[MACE-MPA-0 (machine-learned potential)] CaY₂Pd (space group P4/mmm, tetragonal): bulk modulus = 37 GPa
[MACE-MPA-0 (machine-learned potential)] Ti2CoIr3 (space group R-3m): bulk modulus = 230 GPa
[DFT (PBEsol)] Ca2Pd (space group P-62m): bulk modulus = 42 GPa
[DFT (PBEsol)] Pd₆Ga₈Al (space group R3̄, rhombohedral): bulk modulus = 124 GPa
[PET-OMat-S (machine-learned potential)] Nb₃C₂ (space group R3̄c, rhombohedral): bulk modulus = 243 GPa
[r2SCAN meta-GGA] Ca₂Pb₃As₃O₁₂Cl (space group P6₃/m, hexagonal): bulk modulus = 67 GPa
[MACE-MPA-0 (machine-learned potential)] Au₈Ag₃Al₂ (space group Cmmm, orthorhombic): bulk modulus = 70 GPa
[MACE-MPA-0 (machine-learned potential)] Zr₃SnO₈ (space group P4̄3m, cubic): bulk modulus = 220 GPa
[PET-MAD-S 1.6 (machine-learned potential)] YScGa (space group P4/nmm): bulk modulus = 69 GPa
[DFT (PBEsol)] Au₃Ag₂In (space group P6̄m2, hexagonal): bulk modulus = 122 GPa
[PET-OMat-S (machine-learned potential)] CsKCa₂Bi₂ (space group P4mm, tetragonal): bulk modulus = 15 GPa
[PET-OMat-S (machine-learned potential)] LaPd₂GeSb (space group P4/nmm, tetragonal): bulk modulus = 97 GPa
[DFT (PBEsol)] HfNb11 (space group Cmmm): bulk modulus = 171 GPa
[DFT (PBEsol)] Sc₆AlGaO₂ (space group Fmmm, orthorhombic): bulk modulus = 98 GPa
[PET-OMAD-S (machine-learned potential)] CuGa₂Te₄ (space group I4̄2m, tetragonal): bulk modulus = 35 GPa
[DFT (PBEsol)] pyrochlore In₂Ir₂O₇: bulk modulus = 204 GPa
[PET-OMat-S (machine-learned potential)] Pd₃NiSiGe₃ (space group Pm, monoclinic): bulk modulus = 130 GPa
[DFT (PBEsol)] Pt₄PdZn₅ (space group P4/mmm, tetragonal): bulk modulus = 196 GPa
[PET-OMAD-S (machine-learned potential)] Y₂Pt₆P (space group R3̄m, rhombohedral): bulk modulus = 185 GPa
[PET-OMAD-S (machine-learned potential)] YSc₄Pd₅ (space group P4/mmm, tetragonal): bulk modulus = 108 GPa
[DFT (PBEsol)] Ni5Pt3Si4 (space group I-42m): bulk modulus = 201 GPa
[EAM (force field)] AgCu₂Al (space group Pmmn, orthorhombic): bulk modulus = 109 GPa
[PET-OMAD-S (machine-learned potential)] ScCuAgAl3 (space group P63/mmc): bulk modulus = 100 GPa
[PET-OMat-S (machine-learned potential)] FeCo5Ni12 (space group Cmmm): bulk modulus = 193 GPa
[r2SCAN meta-GGA] MgPtZn (space group F4̄3m, cubic): bulk modulus = 94 GPa
[DFT (PBEsol)] Mg₂La₃Ag (space group P4/mmm, tetragonal): bulk modulus = 42 GPa
[PET-OMat-S (machine-learned potential)] CsRbPtBi₂ (space group Cmcm, orthorhombic): bulk modulus = 14 GPa
[PET-MAD-S 1.6 (machine-learned potential)] SrPS₄ (space group P1̄, triclinic): bulk modulus = 23 GPa
[PET-MAD-S 1.6 (machine-learned potential)] W₂Rh₃Zn (space group P4/mmm, tetragonal): bulk modulus = 229 GPa
[DFT (PBEsol)] Ca₂MnIr₄P₃ (space group P4̄m2, tetragonal) (remark: not the ground state): bulk modulus = 182 GPa
[PET-OMat-S (machine-learned potential)] LaRuNAs (space group P4/nmm, tetragonal): bulk modulus = 139 GPa
[PBEsol+D3(BJ)] LiHg₂GaTe₄ (space group I4̄2m, tetragonal): bulk modulus = 41 GPa